Computed values

When gaseous Y(OH)(OiPr)2⁻ (doublet, anion of: hydroxodiisopropoxoyttrium) is calculated with ωB97X-D3(BJ), the shortest Y-O distance (center to ligand) is 2.066 Å, the longest Y-O distance (center to ligand) is 2.071 Å, the smallest O-Y-O angle is 108 degrees and the largest O-Y-O angle is 111 degrees.